Calculated properties

| Formula | Case | Theory | Result |
|---|---|---|---|
| gaseous Bi(vinyl)2 | name: divinylbismuth | ωB97M-V//ωB97X-D3(BJ) | Bi 6p character of the added electron's orbital in the geometry-optimised anion 83 %; C 2p character of the added electron's orbital in the geometry-optimised anion 16 %; root-mean-square (RMS) radius of the orbital occupied by the extra electron in the geometry-optimized anion 2.3 Å |
| gaseous BiI3 | name: bismuth triiodide | ωB97M-V//ωB97X-D3(BJ) | Bi 6p character of the added electron's orbital in the geometry-optimised anion 70 %; I 5p character of the added electron's orbital in the geometry-optimised anion 27 %; root-mean-square (RMS) radius of the orbital occupied by the extra electron in the geometry-optimized anion 2.3 Å |
| gaseous BiMe2 | name: dimethylbismuth | ωB97M-V//ωB97X-D3(BJ) | Bi 6p character of the added electron's orbital in the geometry-optimised anion 95 %; root-mean-square (RMS) radius of the orbital occupied by the extra electron in the geometry-optimized anion 2.1 Å |
| gaseous Bi(OH)3 | name: trihydroxobismuth | ωB97M-V//ωB97X-D3(BJ) | Bi 6p character of the added electron's orbital in the geometry-optimised anion 78 %; O 2p character of the added electron's orbital in the geometry-optimised anion 19 %; root-mean-square (RMS) radius of the orbital occupied by the extra electron in the geometry-optimized anion 1.9 Å |